DFT results

## (010)-oriented SrAgVTe₃ surface (P2₁/m, #11), film thickness 8.4 Å
optPBE-vdW results
remark: doubtful: it includes the strain energy of another functional's geometry
surface energy σ: 0.5 J m-2

## (100)-oriented NbMo₄ surface (I4/m, #87), film thickness 10.6 Å
HSE06 results
remark: doubtful: it includes the strain energy of another functional's geometry
surface energy σ: 3.5 J m-2